compound  space group  system  functional  result
Pd5AuIn3  P63/mcm  neutral Au vacancy, 36-atom cell  r²SCAN  density of states N(E) averaged over approximately EF ± 0.4 eV 0.337 states/eV per atom
Nb2Mn2FeAl intermetallic  Cmcm  -  PET-OMat-S (machine-learned potential)  bulk modulus K 171 GPa